Calculated properties

Crystal; Symmetry; Case; Method; Remark; Result
ZnSe; -; copper substitutional on zinc (Cu_Zn), most stable geometry for each charge state; DFT-r2SCAN; not checked against measurements; "relaxation volume in charge state 0 -4.2 Å3; minimum dE_f/dε over defect orientations for biaxial tensile strain in the (001) plane, charge state 0 -29 meV/%; (dE_f/dε_∥)_max over orientations, (001) biaxial strain, tension positive, q = 0 36 meV/%; dE_f/dε for uniaxial stress ∥ [110] (ε > 0 in tension, q = 0, min. over orientations) -15 meV/%; dE_f/dε for uniaxial stress ∥ [110] (ε > 0 in tension, q = 0, max. over orientations) 18 meV/%"
InP; -; nickel interstitial (Ni_i), in the lowest-energy configuration along its migration path; DFT-PBEsol; the same calculation in r2SCAN missed its lab check; relaxation volume in charge state 0 3.7 Å3
zinc-blende GaAs; F-43m; As on Ga's site next to Cu on Ga's site, in its lowest form at each charge; DD-r²SCAN; -; "relaxation volume for q = +1, E_F at the VBM -0.9 Å3; relaxation volume in charge state +1 with the Fermi level at the conduction band minimum 17.3 Å3; minimum dE_f/dε over defect orientations for biaxial tensile strain in the (001) plane, q = +1, E_F at the VBM -11 meV/%; largest (most positive) strain derivative of the formation energy among defect orientations, (001) biaxial tension, charge state +1, Fermi level at the valence band maximum 36 meV/%; minimum ∂E_form/∂ε over orientations, uniaxial tension along [110] with lateral relaxation, charge state +1, Fermi level at E_v -16 meV/%; upper limit over orientations of the formation energy vs. tensile strain slope, uniaxial stress along [110], charge +1, Fermi energy at the valence band edge 52 meV/%"
rhombohedral LaAlO3; R-3c, #167; silicon–vacancy complex (Si_Al–V_Al), most stable geometry for each charge state; DFT-r2SCAN; "rough, as the host's stress is far from linear; not checked against measurements"; "relaxation volume for q = -2, E_F at the VBM 3.6 Å3; relaxation volume in charge state -2 with the Fermi level at the conduction band minimum 5.4 Å3; strain derivative of the defect formation energy, dE_f/dε, for biaxial tension in the (001) plane, q = -2, E_F at the VBM -62 meV/%; minimum ∂E_form/∂ε over orientations, uniaxial tension along [100] with lateral relaxation, charge state -2, Fermi level at E_v -22 meV/%; upper limit over orientations of the formation energy vs. tensile strain slope, uniaxial stress along [100], charge -2, Fermi energy at the valence band edge 1 meV/%"
ZrSi; Cmcm, #63; oxygen–vacancy complex (O_i–V_Zr); DFT-r2SCAN; -; "ΔV_rel, 192-site supercell 1.8 Å3; d_min(defect–Si) 1.79 Å; separation between the O defect and the vacancy center 1.87 Å; Bader charge of the O defect atom -1.50 e"
Cu2O; Pn-3m, #224; nitrogen interstitial (N_i), in the lowest-energy configuration along its migration path; DFT-PBEsol; "a rival form or path lies close; not checked against measurements"; "relaxation volume for q = +1, E_F at the VBM 1.6 Å3; relaxation volume in charge state +1 with the Fermi level at the conduction band minimum 4.5 Å3"
alpha-quartz SiO2; -; germanium–hydrogen complex (Ge_Si–H_i), most stable geometry for each charge state; DFT-HSE06; not checked against measurements; "relaxation volume for q = +1, E_F at the VBM 0.3 Å3; relaxation volume in charge state +1 with the Fermi level at the conduction band minimum 17.1 Å3; strain derivative of the defect formation energy, dE_f/dε, for biaxial tension in the (001) plane, q = +1, E_F at the VBM 2 meV/%; minimum ∂E_form/∂ε over orientations, uniaxial tension along [100] with lateral relaxation, charge state +1, Fermi level at E_v -15 meV/%; upper limit over orientations of the formation energy vs. tensile strain slope, uniaxial stress along [100], charge +1, Fermi energy at the valence band edge 9 meV/%"
hexagonal GeO2; -; aluminum–vacancy complex (Al_Ge–V_O), most stable geometry for each charge state; DFT-r2SCAN; not checked against measurements; "relaxation volume for q = +1, E_F at the VBM -8.2 Å3; relaxation volume in charge state +1 with the Fermi level at the conduction band minimum -1.6 Å3; strain derivative of the defect formation energy, dE_f/dε, for biaxial tension in the (001) plane, q = +1, E_F at the VBM 62 meV/%; minimum ∂E_form/∂ε over orientations, uniaxial tension along [100] with lateral relaxation, charge state +1, Fermi level at E_v -64 meV/%; upper limit over orientations of the formation energy vs. tensile strain slope, uniaxial stress along [100], charge +1, Fermi energy at the valence band edge 83 meV/%"
Si; -; selenium–hydrogen complex (Se_Si–H_i), most stable geometry for each charge state; DD-r²SCAN; -; "relaxation volume in charge state 0 8.6 Å3; strain derivative of the formation energy in charge state 0 under tensile biaxial strain in the (001) plane -67 meV/%; dE_f/dε for uniaxial stress ∥ [110] (ε > 0 in tension, q = 0, min. over orientations) -32 meV/%; dE_f/dε for uniaxial stress ∥ [110] (ε > 0 in tension, q = 0, max. over orientations) -31 meV/%"
bixbyite In2O3; Ia-3, #206; zinc–zirconium complex (Zn_In–Zr_In), most stable geometry for each charge state; DD-r²SCAN; not checked against measurements; "relaxation volume in charge state 0 -4.3 Å3; minimum dE_f/dε over defect orientations for biaxial tensile strain in the (001) plane, charge state 0 42 meV/%; (dE_f/dε_∥)_max over orientations, (001) biaxial strain, tension positive, q = 0 60 meV/%; dE_f/dε for uniaxial stress ∥ [110] (ε > 0 in tension, q = 0, min. over orientations) 12 meV/%; dE_f/dε for uniaxial stress ∥ [110] (ε > 0 in tension, q = 0, max. over orientations) 29 meV/%"
cubic CaF2; -; lanthanum–fluorine complex (La_Ca–F_i), most stable geometry for each charge state; DFT-r2SCAN; not checked against measurements; "relaxation volume in charge state 0 14.3 Å3; minimum dE_f/dε over defect orientations for biaxial tensile strain in the (001) plane, charge state 0 -126 meV/%; (dE_f/dε_∥)_max over orientations, (001) biaxial strain, tension positive, q = 0 -110 meV/%; dE_f/dε for uniaxial stress ∥ [110] (ε > 0 in tension, q = 0, min. over orientations) -33 meV/%; dE_f/dε for uniaxial stress ∥ [110] (ε > 0 in tension, q = 0, max. over orientations) -29 meV/%"
C-type Y2O3; -; calcium–germanium complex (Ca_Y–Ge_Y), most stable geometry for each charge state; DFT-r2SCAN; not checked against measurements; "relaxation volume in charge state 0 -7.8 Å3; minimum dE_f/dε over defect orientations for biaxial tensile strain in the (001) plane, charge state 0 23 meV/%; (dE_f/dε_∥)_max over orientations, (001) biaxial strain, tension positive, q = 0 103 meV/%; dE_f/dε for uniaxial stress ∥ [110] (ε > 0 in tension, q = 0, min. over orientations) -11 meV/%; dE_f/dε for uniaxial stress ∥ [110] (ε > 0 in tension, q = 0, max. over orientations) 42 meV/%"
MgO; -; gallium–gallium complex (Ga_Mg–Ga_Mg), most stable geometry for each charge state; DFT-HSE06; "the pair may not be bound; not checked against measurements"; "relaxation volume for q = +2, E_F at the VBM 0.3 Å3; relaxation volume in charge state +2 with the Fermi level at the conduction band minimum 21.0 Å3; minimum dE_f/dε over defect orientations for biaxial tensile strain in the (001) plane, q = +2, E_F at the VBM -10 meV/%; largest (most positive) strain derivative of the formation energy among defect orientations, (001) biaxial tension, charge state +2, Fermi level at the valence band maximum -2 meV/%; minimum ∂E_form/∂ε over orientations, uniaxial tension along [110] with lateral relaxation, charge state +2, Fermi level at E_v -8 meV/%; upper limit over orientations of the formation energy vs. tensile strain slope, uniaxial stress along [110], charge +2, Fermi energy at the valence band edge -1 meV/%"
GaP; -; germanium interstitial (Ge_i), in the lowest-energy configuration along its migration path; DFT-r2SCAN; "a rival form or path lies close; not checked against measurements"; "relaxation volume for q = +2, E_F at the VBM 25.3 Å3; relaxation volume in charge state +2 with the Fermi level at the conduction band minimum 19.2 Å3"
monoclinic HfO2; P21/c; C on O's site next to Sr on Hf's site, in its lowest form at each charge; DFT-r2SCAN; not checked against measurements; "relaxation volume for q = -2, E_F at the VBM 18.0 Å3; relaxation volume in charge state -2 with the Fermi level at the conduction band minimum 16.3 Å3; strain derivative of the defect formation energy, dE_f/dε, for biaxial tension in the (001) plane, q = -2, E_F at the VBM -331 meV/%; formation energy strain slope, uniaxial tension ∥ [100], q = -2, E_F − E_VBM = 0 -97 meV/%"
zircon-type HfSiO4; -; aluminum–boron complex (Al_Si–B_Si), most stable geometry for each charge state; DD-r²SCAN; not checked against measurements; "relaxation volume in charge state 0 3.1 Å3; strain derivative of the formation energy in charge state 0 under tensile biaxial strain in the (001) plane -2 meV/%; dE_f/dε for uniaxial stress ∥ [100] (ε > 0 in tension, q = 0, min. over orientations) -62 meV/%; dE_f/dε for uniaxial stress ∥ [100] (ε > 0 in tension, q = 0, max. over orientations) 61 meV/%"
cubic diamond (C); -; oxygen–sulfur complex (O_C–S_C), most stable geometry for each charge state; DFT-HSE06; -; "relaxation volume for q = +1, E_F at the VBM 11.3 Å3; relaxation volume in charge state +1 with the Fermi level at the conduction band minimum 12.1 Å3; minimum dE_f/dε over defect orientations for biaxial tensile strain in the (001) plane, q = +1, E_F at the VBM -680 meV/%; largest (most positive) strain derivative of the formation energy among defect orientations, (001) biaxial tension, charge state +1, Fermi level at the valence band maximum -385 meV/%; minimum ∂E_form/∂ε over orientations, uniaxial tension along [110] with lateral relaxation, charge state +1, Fermi level at E_v -365 meV/%; upper limit over orientations of the formation energy vs. tensile strain slope, uniaxial stress along [110], charge +1, Fermi energy at the valence band edge -120 meV/%"
wurtzite AlN; P63mc; Zn on Al's site next to Zr on Al's site, in its lowest form at each charge; DFT-HSE06; not checked against measurements; "relaxation volume in charge state 0 12.0 Å3; strain derivative of the formation energy in charge state 0 under tensile biaxial strain in the (001) plane -292 meV/%; dE_f/dε for uniaxial stress ∥ [100] (ε > 0 in tension, q = 0, min. over orientations) -105 meV/%; dE_f/dε for uniaxial stress ∥ [100] (ε > 0 in tension, q = 0, max. over orientations) -101 meV/%"
α-Al2O3; R-3c; La on Al's site next to Y on Al's site, in its lowest form at each charge; DFT-HSE06; not checked against measurements; "relaxation volume for q = +1, E_F at the VBM 29.7 Å3; relaxation volume in charge state +1 with the Fermi level at the conduction band minimum 37.9 Å3"
hexagonal La2O3; P-3m1; Be on La's site next to a vacancy of La, in the lowest form on its migration path; DFT-HSE06; "the pair may not be bound; a rival form or path lies close; not checked against measurements"; "relaxation volume for q = -4, E_F at the VBM 5.0 Å3; relaxation volume in charge state -4 with the Fermi level at the conduction band minimum 1.6 Å3"
baddeleyite (ZrO2); -; germanium–strontium complex (Ge_Zr–Sr_Zr), most stable geometry for each charge state; DFT-HSE06; "the pair may not be bound; not checked against measurements"; "relaxation volume for q = -4, E_F at the VBM 22.7 Å3; relaxation volume in charge state -4 with the Fermi level at the conduction band minimum 25.0 Å3; strain derivative of the defect formation energy, dE_f/dε, for biaxial tension in the (001) plane, q = -4, E_F at the VBM -548 meV/%; formation energy strain slope, uniaxial tension ∥ [100], q = -4, E_F − E_VBM = 0 -265 meV/%"
monoclinic Ga2O3; -; carbon–calcium complex (C_O–Ca_Ga), most stable geometry for each charge state; DD-r²SCAN; "the pair may not be bound; not checked against measurements"; "relaxation volume for q = -2, E_F at the VBM 21.9 Å3; relaxation volume in charge state -2 with the Fermi level at the conduction band minimum 7.5 Å3"
beta-Si3N4; -; carbon–germanium complex (C_N–Ge_Si), most stable geometry for each charge state; DFT-HSE06; not checked against measurements; "relaxation volume for q = +1, E_F at the VBM 5.0 Å3; relaxation volume in charge state +1 with the Fermi level at the conduction band minimum 7.2 Å3; strain derivative of the defect formation energy, dE_f/dε, for biaxial tension in the (001) plane, q = +1, E_F at the VBM -317 meV/%; minimum ∂E_form/∂ε over orientations, uniaxial tension along [100] with lateral relaxation, charge state +1, Fermi level at E_v -97 meV/%; upper limit over orientations of the formation energy vs. tensile strain slope, uniaxial stress along [100], charge +1, Fermi energy at the valence band edge -82 meV/%"
RuTi; Pm-3m; interstitial N, most stable site, N next to 2 Ru and 4 Ti; DFT-r2SCAN; rough, from a coarse k-mesh; Ω_rel 8.7 Å3